Formula; Symmetry; Functional; Result
PdSeS; #12; r2SCAN; "states at the Fermi level per eV per atom of its element (Pd 4d) 0.017; states at the Fermi level per eV per atom of its element (Se 4p) 0.051; states at the Fermi level per eV per atom of its element (S 3p) 0.056"
Sr-Ca-Ag-Au compound SrCaAgAu; #216; r2SCAN; "states at the Fermi level per eV per atom of its element (Sr 4d) 1.03; states at the Fermi level per eV per atom of its element (Ca 3d) 0.66; states at the Fermi level per eV per atom of its element (Ag 4d) 0.032; states at the Fermi level per eV per atom of its element (Au 5d) 0.048"
Sc-Cu-Au compound ScCu4Au; #216; r2SCAN; "states at the Fermi level per eV per atom of its element (Sc 3d) 1.00; states at the Fermi level per eV per atom of its element (Cu 3d) 0.18; states at the Fermi level per eV per atom of its element (Au 5d) 0.038"
thulium iron germanide Tm3Fe4Ge4; #71; r2SCAN; "states at the Fermi level per eV per atom of its element (Tm 5d) 0.47; states at the Fermi level per eV per atom of its element (Fe 3d) 0.90; states at the Fermi level per eV per atom of its element (Ge 4s) 0.011; states at the Fermi level per eV per atom of its element (Ge 4p) 0.14"
niobium indium gallium boride Nb4InGaB2; #187; r2SCAN; "states at the Fermi level per eV per atom of its element (Nb 4d) 0.48; states at the Fermi level per eV per atom of its element (In 5s) 0.006; states at the Fermi level per eV per atom of its element (In 5p) 0.080; states at the Fermi level per eV per atom of its element (Ga 4s) 0.006; states at the Fermi level per eV per atom of its element (Ga 4p) 0.15; states at the Fermi level per eV per atom of its element (B 2p) 0.026"
hafnium titanium palladium arsenide HfTi2Pd4As4; #6; r2SCAN; "states at the Fermi level per eV per atom of its element (Hf 5d) 0.23; states at the Fermi level per eV per atom of its element (Ti 3d) 0.44; states at the Fermi level per eV per atom of its element (Pd 4d) 0.081; states at the Fermi level per eV per atom of its element (As 4s) 0.004; states at the Fermi level per eV per atom of its element (As 4p) 0.067"
BaCuO2; P4/mmm; r2SCAN; "states at the Fermi level per eV per atom of its element (Ba 5d) 0.002; states at the Fermi level per eV per atom of its element (Cu 3d) 0.15; states at the Fermi level per eV per atom of its element (O 2p) 0.078"
Mo-Pd-Pt compound MoPd8Pt2; #2; r2SCAN; "states at the Fermi level per eV per atom of its element (Mo 4d) 1.21; states at the Fermi level per eV per atom of its element (Pd 4d) 0.65; states at the Fermi level per eV per atom of its element (Pt 5d) 0.89"
Sr-Ni-Al compound SrNiAl3; #62; r2SCAN; "states at the Fermi level per eV per atom of its element (Sr 4d) 0.43; states at the Fermi level per eV per atom of its element (Ni 3d) 0.31; states at the Fermi level per eV per atom of its element (Al 3p) 0.31"
In-Ga compound In3Ga11; #71; r2SCAN; "states at the Fermi level per eV per atom of its element (In 5s) 0.16; states at the Fermi level per eV per atom of its element (In 5p) 0.24; states at the Fermi level per eV per atom of its element (Ga 4s) 0.094; states at the Fermi level per eV per atom of its element (Ga 4p) 0.28"
Na2Cr2As2H; #139; r2SCAN; "states at the Fermi level per eV per atom of its element (Cr 3d) 0.25; states at the Fermi level per eV per atom of its element (As 4s) 0.001; states at the Fermi level per eV per atom of its element (As 4p) 0.070; states at the Fermi level per eV per atom of its element (H 1s) 0.057"
Zr-Ru-Al compound Zr5Ru4Al; #123; r2SCAN; "states at the Fermi level per eV per atom of its element (Zr 4d) 0.48; states at the Fermi level per eV per atom of its element (Ru 4d) 0.44; states at the Fermi level per eV per atom of its element (Al 3p) 0.10"
titanium tungsten arsenide TiWAs4; #8; r2SCAN; "states at the Fermi level per eV per atom of its element (Ti 3d) 0.13; states at the Fermi level per eV per atom of its element (W 5d) 0.067; states at the Fermi level per eV per atom of its element (As 4s) 0.002; states at the Fermi level per eV per atom of its element (As 4p) 0.029"
Sc-Pb compound Sc6Pb5; #72; r2SCAN; "states at the Fermi level per eV per atom of its element (Sc 3d) 0.81; states at the Fermi level per eV per atom of its element (Pb 6s) 0.014; states at the Fermi level per eV per atom of its element (Pb 6p) 0.32"
lanthanum ruthenium telluride La3RuTe2; #139; r2SCAN+rVV10; "states at the Fermi level per eV per atom of its element (La 5d) 0.56; states at the Fermi level per eV per atom of its element (La 4f) 0.046; states at the Fermi level per eV per atom of its element (Ru 4d) 0.19; states at the Fermi level per eV per atom of its element (Te 5s) 0.003; states at the Fermi level per eV per atom of its element (Te 5p) 0.045"
PtSbSe; #198; r2SCAN; "states at the Fermi level per eV per atom of its element (Pt 5d) 0.49; states at the Fermi level per eV per atom of its element (Sb 5s) 0.13; states at the Fermi level per eV per atom of its element (Sb 5p) 0.23; states at the Fermi level per eV per atom of its element (Se 4p) 0.38"
Ba2SrGa2Al3; P63/mmc; r2SCAN; "states at the Fermi level per eV per atom of its element (Ba 5d) 0.56; states at the Fermi level per eV per atom of its element (Sr 4d) 0.16; states at the Fermi level per eV per atom of its element (Ga 4s) 0.023; states at the Fermi level per eV per atom of its element (Ga 4p) 0.52; states at the Fermi level per eV per atom of its element (Al 3p) 0.35"
potassium lead manganese bromide KPb2MnBr8; #10; r2SCAN+U+rVV10; "states at the Fermi level per eV per atom of its element (Pb 6s) 0.25; states at the Fermi level per eV per atom of its element (Pb 6p) 0.023; states at the Fermi level per eV per atom of its element (Mn 3d) 0.31; states at the Fermi level per eV per atom of its element (Br 4p) 0.37"
Ca-La-Co compound CaLaCo; #12; r2SCAN+rVV10; "states at the Fermi level per eV per atom of its element (Ca 3d) 0.33; states at the Fermi level per eV per atom of its element (La 5d) 0.97; states at the Fermi level per eV per atom of its element (La 4f) 0.069; states at the Fermi level per eV per atom of its element (Co 3d) 0.50"
RuPdSb6; C2/m; r2SCAN+rVV10; "states at the Fermi level per eV per atom of its element (Ru 4d) 0.014; states at the Fermi level per eV per atom of its element (Pd 4d) 0.017; states at the Fermi level per eV per atom of its element (Sb 5s) 0.003; states at the Fermi level per eV per atom of its element (Sb 5p) 0.009"
Sc-Ni-Ru compound Sc4NiRu2; #166; r2SCAN; "states at the Fermi level per eV per atom of its element (Sc 3d) 0.48; states at the Fermi level per eV per atom of its element (Ni 3d) 0.21; states at the Fermi level per eV per atom of its element (Ru 4d) 0.13"
In-Ga-Sn compound InGa3Sn; #2; r2SCAN; "states at the Fermi level per eV per atom of its element (In 5s) 0.097; states at the Fermi level per eV per atom of its element (In 5p) 0.32; states at the Fermi level per eV per atom of its element (Ga 4s) 0.084; states at the Fermi level per eV per atom of its element (Ga 4p) 0.29; states at the Fermi level per eV per atom of its element (Sn 5s) 0.072; states at the Fermi level per eV per atom of its element (Sn 5p) 0.40"
Ca-Ag-Zn compound Ca2AgZn3; #8; r2SCAN; "states at the Fermi level per eV per atom of its element (Ca 3d) 0.65; states at the Fermi level per eV per atom of its element (Ag 4d) 0.035; states at the Fermi level per eV per atom of its element (Zn 3d) 0.005"
nickel gold nitride Ni3AuN; #221; r2SCAN; "states at the Fermi level per eV per atom of its element (Ni 3d) 0.99; states at the Fermi level per eV per atom of its element (Au 5d) 0.095; states at the Fermi level per eV per atom of its element (N 2p) 0.45"
Pd6Pt3Zn; P21/m; r2SCAN; "states at the Fermi level per eV per atom of its element (Pd 4d) 1.31; states at the Fermi level per eV per atom of its element (Pt 5d) 1.72; states at the Fermi level per eV per atom of its element (Zn 3d) 0.010"
cobalt platinum telluride CoPt3Te8; #12; r2SCAN+rVV10; "states at the Fermi level per eV per atom of its element (Co 3d) 0.21; states at the Fermi level per eV per atom of its element (Pt 5d) 0.086; states at the Fermi level per eV per atom of its element (Te 5s) 0.011; states at the Fermi level per eV per atom of its element (Te 5p) 0.20"
yttrium tantalum boride YTaB4; #191; r2SCAN; "states at the Fermi level per eV per atom of its element (Y 4d) 0.24; states at the Fermi level per eV per atom of its element (Ta 5d) 0.37; states at the Fermi level per eV per atom of its element (B 2p) 0.060"
Nb-Cu-Ga compound NbCuGa; #38; r2SCAN; "states at the Fermi level per eV per atom of its element (Nb 4d) 0.67; states at the Fermi level per eV per atom of its element (Cu 3d) 0.13; states at the Fermi level per eV per atom of its element (Ga 4s) 0.016; states at the Fermi level per eV per atom of its element (Ga 4p) 0.14"
ZrCo4Pd; F-43m; r2SCAN; "states at the Fermi level per eV per atom of its element (Zr 4d) 0.66; states at the Fermi level per eV per atom of its element (Co 3d) 1.15; states at the Fermi level per eV per atom of its element (Pd 4d) 0.47"
Y-Zr-Cu compound YZrCu3; #63; r2SCAN; "states at the Fermi level per eV per atom of its element (Y 4d) 0.87; states at the Fermi level per eV per atom of its element (Zr 4d) 1.47; states at the Fermi level per eV per atom of its element (Cu 3d) 0.098"
V-Au-Zn compound VAu6Zn; #123; r2SCAN; "states at the Fermi level per eV per atom of its element (V 3d) 1.29; states at the Fermi level per eV per atom of its element (Au 5d) 0.088; states at the Fermi level per eV per atom of its element (Zn 3d) 0.002"
La6PtAs2S3; C2/m; r2SCAN+rVV10; "states at the Fermi level per eV per atom of its element (La 5d) 0.85; states at the Fermi level per eV per atom of its element (La 4f) 0.096; states at the Fermi level per eV per atom of its element (Pt 5d) 0.10; states at the Fermi level per eV per atom of its element (As 4s) 0.001; states at the Fermi level per eV per atom of its element (As 4p) 0.090; states at the Fermi level per eV per atom of its element (S 3p) 0.062"